Computed values

Calculations on the step *Ru(acac)3 → *Ru(CH3C(O)CHC(CH2)O)(acac)2 + *H on the (10-11) facet of ruthenium (acac: acetylacetonate) with r2SCAN+rVV10//rev-vdW-DF2 (remark: the same calculation in rev-vdW-DF2 missed its lab check; the barrier may be far too high, as the path may not begin at the reactant's lowest pose) yield a transition-state level on the energy profile, with the gas-phase reactant as zero of -5.86 eV.